Simulation summary

crystal	symmetry	system	method	remark	local moment on the Mo atom (charge +2, in its PAW sphere) [μB]	local moment on the Mo atom (charge +1, in its PAW sphere) [μB]	local moment on the Mo atom (charge -1, in its PAW sphere) [μB]
Zn4SeS3	P-43m	Mo_i, chemically ordered alloy	DFT-r2SCAN	the spin is unsure; a lower state may be missing	1.57	0.78	2.24